{"compound": "monoclinic RhIrTi", "space_group": "No. 10", "system": "(1+1) SL", "method": "MS1", "remark": "doubtful: it includes the strain energy of another functional's geometry", "formation energy [eV/atom]": -0.78}
{"compound": "hexagonal ZrHfN2", "space_group": "No. 194", "method": "vdW-DF", "calculated band gap [eV]": 0.00}
{"compound": "monoclinic NbTaAs4", "space_group": "No. 13", "system": "(2+2) SL", "method": "r2SCAN meta-GGA", "mean distance from Nb to its 11 nearest neighbours [Å]": 2.865, "mean distance from Ta to its 11 nearest neighbours [Å]": 2.864}
{"compound": "tetragonal Pd2Zr2Hf2AgMg", "space_group": "No. 99", "system": "(3+3) SL", "method": "r2SCAN meta-GGA", "volume [Å³/atom]": 19.4}
{"compound": "Co2TeSeS2", "space_group": "P21", "system": "2 + 2 superlattice", "method": "GGA-PBEsol", "volume [Å³/atom]": 16.1}
{"compound": "tetragonal Li2RbTlTeSe", "space_group": "No. 99", "system": "(1+1) SL", "method": "HSE06 hybrid DFT", "calculated band gap [eV]": 1.93}
{"compound": "chromium thiochloride", "system": "two-dimensional (2D) nanosheet, parallel bilayer, Cl-on-Cr stacking", "method": "LAK", "net magnetic moment [μB/atom]": 1.00}
{"compound": "tetragonal RhCoBaAs2", "space_group": "No. 119", "method": "GGA-PBEsol", "density of states within about 0.4 eV of the Fermi level [states/eV per atom]": 0.764}
{"compound": "orthorhombic Ga2InCuLa", "space_group": "No. 44", "method": "GGA-PBEsol", "density of states within about 0.4 eV of the Fermi level [states/eV per atom]": 0.310}
{"compound": "cubic TiTa", "space_group": "No. 221", "system": "(1+1) SL", "method": "EAM (force field)", "volume [Å³/atom]": 17.8}
{"compound": "tetragonal TlAuSc2", "space_group": "No. 123", "method": "GGA-PBEsol", "volume [Å³/atom]": 20.7}
{"compound": "SnMgSeTe", "space_group": "P63mc", "method": "r2SCAN meta-GGA", "volume [Å³/atom]": 31.9}
{"compound": "tetragonal RuSc2", "space_group": "No. 123", "method": "r2SCAN meta-GGA", "remark": "doubtful", "mean distance to the nearest neighbour [Å]": 2.813}
{"compound": "hexagonal DyGdH6", "space_group": "No. 187", "system": "(1+1) SL", "method": "OFR2", "net magnetic moment [μB/atom]": 1.47}
{"compound": "tetragonal Ni4PdCoFe2", "space_group": "No. 123", "system": "(1+1) SL", "method": "AM05", "calculated band gap [eV]": 0.00}
{"compound": "tetragonal ZnCo4Fe2Si", "space_group": "No. 123", "system": "(1+1) SL", "method": "PBEsol+SOC", "density of states within about 0.4 eV of the Fermi level [states/eV per atom]": 0.556, "largest spin moment on one atom [μB]": 2.739, "largest orbital moment on one atom, in size [μB]": 0.050}